[DFT-r2SCAN] BaMg2AgSi (100) surface in I4mm, tetragonal, 6.8 Å thick: density of states within about 0.2 eV of the Fermi level = 0.601 states/eV per atom
[rev-vdW-DF2] Hf7Nb12Mo2W7C21 in P1, triclinic, small pair separation (remark: doubtful: it includes the strain energy of another functional's geometry): interaction energy of the pair (negative for attraction) = 0.008 eV
[DFT-r2SCAN] Sc3ZrO in Cm: elastic Debye temperature = 409.6 K
[DFT-r2SCAN] In3Ga4AlN8 in R3m, rhombohedral, neutral native indium interstitial, 48 atoms/cell: largest shift of a host atom = 2.303 Å